Computed values

At the r2SCAN with HSE06 band edges level, a silicon atom occupying an oxygen lattice site in rutile SnO2 (space group P42/mnm, No. 136) (in the growth that favours it most, with chemical potentials relative to the elements of -3.45 eV for Si and -2.81 eV for O) (remark: an unsure finite-size correction; not checked against measurements) shows a formation energy with the Fermi level at midgap of 0.75 eV.
At the binary-encounter-Bethe (BEB) theory on G0W0 levels//ωB97X-D3(BJ) level, gaseous Mo(acac) (name: (acetylacetonato)molybdenum) (remark: not checked against measurements; a ground state's spin is unsure) shows a total cross section for ionization by electron impact at 8 eV of 0.621 Å², a total cross section for ionization by electron impact at 10 eV of 1.83 Å², a total cross section for ionization by electron impact at 12 eV of 3.25 Å², a total cross section for ionization by electron impact at 15 eV of 5.59 Å², a total cross section for ionization by electron impact at 20 eV of 10.2 Å² and a total cross section for ionization by electron impact at 30 eV of 16.6 Å².
According to r²SCAN, a sulfur atom occupying an oxygen lattice site neighboring a tin atom occupying a silicon lattice site in alpha-quartz SiO2 (net spin 1 μB at charge +3 and 0 μB at charge +2, in a metastable form at charge +2) (remark: it has rearranged away from the named sites; one charge is never the lowest (negative U); an unsure charge correction) has a mass-weighted displacement ΔQ between charge states +3 and +2 of 4.58 amu^½ Å and a largest atomic displacement between the +3 and +2 charge states of 0.29 angstrom.
According to r²SCAN, iron on the gallium site with added hydrogen near the interface of a-SiO2 on a-InGaZnO4 (2.6 Å into the amorphous InGaZnO4 from interface 1) (remark: one site in one model; the glass itself may hold the carrier; includes a wider rearrangement of the stack; not checked against measurements) has a thermodynamic transition level ε(+3/+1) relative to the valence band maximum of amorphous InGaZnO4 of 0.24 eV.